DFT results

With PET-OMat-S (machine-learned potential), we obtain for MnFePtNi [No. 99] (remark: without LO-TO splitting) a highest phonon wavenumber at q = 0 (without LO–TO splitting) of 245 1/cm.

With GGA-PBEsol, we obtain for TiC3O8 [No. 65] (remark: without LO-TO splitting) a highest phonon wavenumber at q = 0 (without LO–TO splitting) of 1076 1/cm.